Calculated properties

Q: What does MACE-MPA-0 (machine-learned potential) give for rhombohedral Ag2CuAl2 (space group R-3m)?
A: The volume is 15.8 Å³ per atom.

Q: What does vdW-DF3-opt2 give for a (001)-oriented surface of tetragonal BaRh4Sn6 (space group I-42m) (14.4 Å thick) (remark: doubtful: it includes the strain energy of another functional's geometry)?
A: The E_surf is 1.07 J/m².

Q: What does DFT-PBEsol give for neutral ruthenium on the cobalt site in cubic TaRuCoGa (space group F-43m) (cell size N_atoms = 32)?
A: The N(E) within ~0.4 eV of EF is 0.550 states/eV per atom, the DOS spin polarization near EF is 39.64 %, the net spin magnetisation per cell is 6.83 μB and the maximum local spin moment is 0.811 μB.

Task: estimate the r2SCAN+rVV10 result for orthorhombic Na4AuCoO5 (space group Cmcm).
Answer: maximum local spin moment 2.807 μB

Q: What does DFT-r2SCAN give for S substituting for N in SrTaNO2 (space group I4cm) (1 in 8)?
A: The substitutional energy is 0.44 eV.

Task: estimate the optB88-vdW result for a (100)-oriented surface of orthorhombic AgInSe2 (AISe) (space group Pna2_1) (7.3 Å thick) (remark: doubtful: it includes the strain energy of another functional's geometry).
Answer: E_surf 0.39 J/m²

Q: What does DFT-PBEsol give for an arsenic atom occupying a tellurium lattice site (site 1 of 4) in orthorhombic MgCd7Te8 (space group Fmm2) (1 out of 24)?
A: The theoretical widest band gap in the vicinity of the Fermi level is 0.793 eV and the theoretical electronic gap between occupied and empty levels is 0.000 eV.

Task: estimate the r2SCAN+rVV10 result for the (010) surface of Fe2P2O7 (space group C2/m) (8.0 Å film).
Answer: magnetization M 0.73 μ_B/atom

Task: estimate the DFT-r2SCAN result for a (100)-oriented surface of tetragonal MgAc2O4 (space group I4/mmm) (5.9 Å thick).
Answer: E_vac − E_VBM 3.42 eV

Task: estimate the r2SCAN+D3(BJ) result for a bismuth atom occupying a selenium lattice site in monoclinic GeSe2 (germanium(IV) selenide) (space group C2/m) (1 out of 24).
Answer: unit cell dimension a 11.30 Å, lattice parameter b 6.137 Å, c-axis lattice parameter 5.703 Å, average distance from the dopant site to its 2 nearest neighbors 2.779 Å and change in average atomic volume -0.619 %

Task: estimate the DFT-HSE06 result for a neutral vanadium-site vacancy in tetragonal VWCr2 (space group P4/mmm) (cell size N_atoms = 32).
Answer: N(E) within ~0.4 eV of EF 0.536 states/eV per atom

Q: What does HSEsol give for monoclinic Sc2BiSbS4 (space group C2)?
A: The volume is 23.4 Å³ per atom.